Crystal & Symmetry & Theory & B$_0$ [GPa] \\
\hline
AlInSe$_3$SrTe & Aem2 & PET-MAD-S 1.6 (machine-learned potential) & 29 \\
BN$_3$Sn$_4$ & Pm$\bar{3}$m & PBEsol & 150 \\
Rh2As & Fm-3m & PBEsol & 219 \\
AlMo$_4$Pt$_3$ & Amm2 & PBEsol & 268 \\
AsCs$_2$Rb & Fm$\bar{3}$m & vdW-DF3-opt1 & 14 \\
ordered MgGe$_{0.5}$Si$_{0.5}$As$_2$ & I$\bar{4}$2m & PET-MAD-S 1.6 (machine-learned potential) & 57 \\
HfSnSSe3 & P3m1 & rev-vdW-DF2 & 32 \\
MoNb$_5$ & Cmmm & PBEsol & 196 \\
ordered Rb$_{0.5}$Li$_{0.5}$F & Cmcm & HSE06 & 37 \\
Rb2Mg2H4ClF & I4/mmm & PBEsol & 40 \\
Ag$_3$CuRh & Cm & MACE-MPA-0 (machine-learned potential) & 108 \\
ordered Rb$_2$PdSe$_{0.5}$S$_{1.5}$ & Cm & MACE-MPA-0 (machine-learned potential) & 29 \\
Au2AgGa2 & P-3m1 & PET-OMat-S (machine-learned potential) & 77 \\
Pt$_6$Si$_4$Ti & P$\bar{6}$m2 & PBEsol & 223 \\
ordered Cs$_{1.5}$Rb$_{0.5}$Se & P$\bar{4}$m2 & PET-MAD-S 1.6 (machine-learned potential) & 13 \\
Ga$_4$GeSb$_2$Se & I$\bar{4}$2m & SevenNet-0 (machine-learned potential) & 37 \\